DFT results

triclinic Ba3Bi2F12 [P1] by r²SCAN -> m_e* (2° from [100]) 0.99 m_0, electron effective mass m* along a direction tilted 5° from the reciprocal axis b* 2.4 m_0
monoclinic Na3YSc2Se6 [C2/m] by r²SCAN -> electron effective mass along b 0.58 m_0, m_e* (5° from [100]) 0.63 m_0, m_e* at 5° from the ab-plane normal 1.1 m_0
monoclinic Ca4SiBr4 [C2/m] by r2SCAN+rVV10 -> electron effective mass along b 0.35 m_0, m_e* (14° from [100]) 0.56 m_0, m_e* at 14° from the ab-plane normal 0.83 m_0
monoclinic CaVO(AsO4) [P21] by r²SCAN -> electron effective mass m_e* along the a direction 0.58 m_0
tetragonal Rb2Mg2HF5 [P4/mmm] by r²SCAN -> electron effective mass in the ab plane 0.85 m_0, m_e*[001] 1.5 m_0
tetragonal Na6CrCl8 [I4/mmm] by r2SCAN+U -> electron effective mass in the ab plane 3.6 m_0
C8H8Cl2N4Zn [Ccce] by r2SCAN+rVV10 -> electron effective mass along b 1.9 m_0, electron effective mass m_e* along the a direction 5.5 m_0, m_e*[001] 5.6 m_0
trigonal SrCd2As2 [P-3m1] by r2SCAN+rVV10 -> electron effective mass in the ab plane 0.071 m_0, m_e*[001] 0.19 m_0